At the r2SCAN level, Ce1 Ge2 Mn2 N1 (No. 123) shows a maximum spin polarization of the current over all directions of 0.0 %, a maximum altermagnetic splitting ΔE_max of 0.00 eV and an average altermagnetic spin splitting of 0.000 eV.
According to r2SCAN+U, Cr2 Cs1 F11 Sr2 (No. 139) has a maximum spin polarization of the current over all directions of 0.0 %, a maximum altermagnetic splitting ΔE_max of 0.00 eV and an average altermagnetic spin splitting of 0.000 eV.
At the r2SCAN+rVV10 level, Br12 Mo2 W1 (No. 162) shows a maximum spin polarization of the current over all directions of 0.0 %, a maximum altermagnetic splitting ΔE_max of 0.00 eV and an average altermagnetic spin splitting of 0.000 eV.
According to r2SCAN, CuP2O6 (cupric metaphosphate) (No. 15) has a maximum spin polarization of the current over all directions of 0.0 %, a maximum altermagnetic splitting ΔE_max of 0.00 eV, an average altermagnetic spin splitting of 0.000 eV and an altermagnetic (AM) stabilisation energy ΔE = min(E_non-AM) − min(EAM) of -0.2 meV per magnetic atom.
At the r2SCAN+U+rVV10 level, Cl6 Li1 Ti2 (No. 5) shows a maximum spin polarization of the current over all directions of 0.0 %, a maximum altermagnetic splitting ΔE_max of 0.00 eV, an average altermagnetic spin splitting of 0.000 eV and an altermagnetic (AM) stabilisation energy ΔE = min(E_non-AM) − min(EAM) of -0.9 meV per magnetic atom.
According to r2SCAN+rVV10, MnSe (manganese monoselenide) (No. 186) has a maximum spin polarization of the current over all directions of 0.0 %, a maximum altermagnetic splitting ΔE_max of 0.00 eV, an average altermagnetic spin splitting of 0.000 eV and an altermagnetic (AM) stabilisation energy ΔE = min(E_non-AM) − min(EAM) of -38.7 meV per magnetic atom.
At the r2SCAN+rVV10 level, MnSbS2Cl (Pnma) shows a maximum spin polarization of the current over all directions of 0.0 %, a maximum altermagnetic splitting ΔE_max of 0.00 eV, an average altermagnetic spin splitting of 0.000 eV and an altermagnetic (AM) stabilisation energy ΔE = min(E_non-AM) − min(EAM) of -19.8 meV per magnetic atom.
At the r2SCAN+U level, NiWO4 (nickel tungsten oxide) (No. 109) shows a maximum spin polarization of the current over all directions of 0.0 %, a maximum altermagnetic splitting ΔE_max of 0.00 eV, an average altermagnetic spin splitting of 0.000 eV and an altermagnetic (AM) stabilisation energy ΔE = min(E_non-AM) − min(EAM) of -4.8 meV per magnetic atom.
According to r2SCAN+rVV10, CsIrO4 (Ima2) has a maximum spin polarization of the current over all directions of 0.0 %, a maximum altermagnetic splitting ΔE_max of 0.00 eV, an average altermagnetic spin splitting of 0.000 eV and an altermagnetic (AM) stabilisation energy ΔE = min(E_non-AM) − min(EAM) of -2.4 meV per magnetic atom.
According to r2SCAN, Ca2MnOsO6 (P21/c) has a maximum spin polarization of the current over all directions of 0.0 %, a maximum altermagnetic splitting ΔE_max of 0.00 eV, an average altermagnetic spin splitting of 0.000 eV and an altermagnetic (AM) stabilisation energy ΔE = min(E_non-AM) − min(EAM) of -57.2 meV per magnetic atom.
At the r2SCAN+U level, VO2 (Pmn21) shows a maximum spin polarization of the current over all directions of 0.0 %, a maximum altermagnetic splitting ΔE_max of 0.00 eV, an average altermagnetic spin splitting of 0.000 eV and an altermagnetic (AM) stabilisation energy ΔE = min(E_non-AM) − min(EAM) of -30.2 meV per magnetic atom.
At the r2SCAN+U level, F1 Mn1 O3 Ta1 (No. 12) shows a maximum spin polarization of the current over all directions of 0.0 %, a maximum altermagnetic splitting ΔE_max of 0.00 eV and an average altermagnetic spin splitting of 0.000 eV.
According to r2SCAN+rVV10, ReCl4 (rhenium(IV) chloride) (No. 18) has a maximum spin polarization of the current over all directions of 0.0 %, a maximum altermagnetic splitting ΔE_max of 0.00 eV, an average altermagnetic spin splitting of 0.000 eV and an altermagnetic (AM) stabilisation energy ΔE = min(E_non-AM) − min(EAM) of -2.8 meV per magnetic atom.
According to r2SCAN, SrRuF5 (C2/c) has a maximum spin polarization of the current over all directions of 0.0 %, a maximum altermagnetic splitting ΔE_max of 0.00 eV, an average altermagnetic spin splitting of 0.000 eV and an altermagnetic (AM) stabilisation energy ΔE = min(E_non-AM) − min(EAM) of -121.4 meV per magnetic atom.
According to r2SCAN, CuGeO3 (copper metagermanate) (No. 14) has a maximum spin polarization of the current over all directions of 0.0 %, a maximum altermagnetic splitting ΔE_max of 0.00 eV, an average altermagnetic spin splitting of 0.000 eV and an altermagnetic (AM) stabilisation energy ΔE = min(E_non-AM) − min(EAM) of -0.9 meV per magnetic atom.
At the r2SCAN+U level, NiSb2O6 (nickel(II) antimonate) (No. 136) shows a maximum spin polarization of the current over all directions of 0.0 %, a maximum altermagnetic splitting ΔE_max of 0.00 eV, an average altermagnetic spin splitting of 0.000 eV and an altermagnetic (AM) stabilisation energy ΔE = min(E_non-AM) − min(EAM) of -6.9 meV per magnetic atom.
According to r2SCAN+U+rVV10, VBr3 (Ama2) has a maximum spin polarization of the current over all directions of 0.0 %, a maximum altermagnetic splitting ΔE_max of 0.00 eV, an average altermagnetic spin splitting of 0.000 eV and an altermagnetic (AM) stabilisation energy ΔE = min(E_non-AM) − min(EAM) of -16.3 meV per magnetic atom.
At the r2SCAN level, Na2CuF4 (P21/c) shows a maximum spin polarization of the current over all directions of 0.0 %, a maximum altermagnetic splitting ΔE_max of 0.00 eV, an average altermagnetic spin splitting of 0.000 eV and an altermagnetic (AM) stabilisation energy ΔE = min(E_non-AM) − min(EAM) of 0.0 meV per magnetic atom.
According to r2SCAN+U, Cr1 Ni1 O3 (No. 161) has a maximum spin polarization of the current over all directions of 0.0 %, a maximum altermagnetic splitting ΔE_max of 0.00 eV, an average altermagnetic spin splitting of 0.000 eV and an altermagnetic (AM) stabilisation energy ΔE = min(E_non-AM) − min(EAM) of -156.0 meV per magnetic atom.
According to r2SCAN, Mn2TlSbTe (P4/nmm) has a maximum spin polarization of the current over all directions of 0.0 %, a maximum altermagnetic splitting ΔE_max of 0.00 eV and an average altermagnetic spin splitting of 0.000 eV.
At the r2SCAN level, CaV2O5 (C2/c) shows a maximum spin polarization of the current over all directions of 0.0 %, a maximum altermagnetic splitting ΔE_max of 0.00 eV, an average altermagnetic spin splitting of 0.000 eV and an altermagnetic (AM) stabilisation energy ΔE = min(E_non-AM) − min(EAM) of -184.2 meV per magnetic atom.
At the r2SCAN+rVV10 level, Cu1 Fe2 S4 V1 (No. 42) shows a maximum spin polarization of the current over all directions of 0.0 %, a maximum altermagnetic splitting ΔE_max of 0.00 eV, an average altermagnetic spin splitting of 0.000 eV and an altermagnetic (AM) stabilisation energy ΔE = min(E_non-AM) − min(EAM) of -7.9 meV per magnetic atom.
According to r2SCAN, Ba1 Ni2 O2 (No. 141) has a maximum spin polarization of the current over all directions of 0.0 %, a maximum altermagnetic splitting ΔE_max of 0.00 eV, an average altermagnetic spin splitting of 0.000 eV and an altermagnetic (AM) stabilisation energy ΔE = min(E_non-AM) − min(EAM) of -103.8 meV per magnetic atom.
At the r2SCAN level, Cr2CoH5 (I4mm) shows a maximum spin polarization of the current over all directions of 0.0 %, a maximum altermagnetic splitting ΔE_max of 0.00 eV, an average altermagnetic spin splitting of 0.000 eV and an altermagnetic (AM) stabilisation energy ΔE = min(E_non-AM) − min(EAM) of -61.9 meV per magnetic atom.
At the r2SCAN+U level, F6 Hf1 V1 (No. 225) shows a maximum spin polarization of the current over all directions of 0.0 %, a maximum altermagnetic splitting ΔE_max of 0.00 eV and an average altermagnetic spin splitting of 0.000 eV.
According to r2SCAN+rVV10, Ta2VS6 (Cm) has a maximum spin polarization of the current over all directions of 0.0 %, a maximum altermagnetic splitting ΔE_max of 0.00 eV and an average altermagnetic spin splitting of 0.000 eV.
According to r2SCAN, Ca1 O1 S2 V1 (No. 2) has a maximum spin polarization of the current over all directions of 0.0 %, a maximum altermagnetic splitting ΔE_max of 0.00 eV and an average altermagnetic spin splitting of 0.000 eV.
At the r2SCAN+U level, NiNb2O6 (P42/mnm) shows a maximum spin polarization of the current over all directions of 0.0 %, a maximum altermagnetic splitting ΔE_max of 0.00 eV, an average altermagnetic spin splitting of 0.000 eV and an altermagnetic (AM) stabilisation energy ΔE = min(E_non-AM) − min(EAM) of -4.4 meV per magnetic atom.
At the r2SCAN+U level, Cr1 O4 Ru1 (No. 14) shows a maximum spin polarization of the current over all directions of 0.0 %, a maximum altermagnetic splitting ΔE_max of 0.00 eV, an average altermagnetic spin splitting of 0.000 eV and an altermagnetic (AM) stabilisation energy ΔE = min(E_non-AM) − min(EAM) of -28.5 meV per magnetic atom.
At the r2SCAN+U+rVV10 level, K4MnCl6 (Im-3m) shows a maximum spin polarization of the current over all directions of 0.0 %, a maximum altermagnetic splitting ΔE_max of 0.00 eV and an average altermagnetic spin splitting of 0.000 eV.
According to r2SCAN, Ni4 Se5 (No. 20) has a maximum spin polarization of the current over all directions of 29 %, a maximum altermagnetic splitting ΔE_max of 0.48 eV, an average altermagnetic spin splitting of 0.113 eV and an altermagnetic (AM) stabilisation energy ΔE = min(E_non-AM) − min(EAM) of 41.4 meV per magnetic atom.
According to r2SCAN+U+rVV10, Br6 Re1 V1 (No. 84) has a maximum spin polarization of the current over all directions of 0.0 %, a maximum altermagnetic splitting ΔE_max of 0.00 eV, an average altermagnetic spin splitting of 0.000 eV and an altermagnetic (AM) stabilisation energy ΔE = min(E_non-AM) − min(EAM) of -0.6 meV per magnetic atom.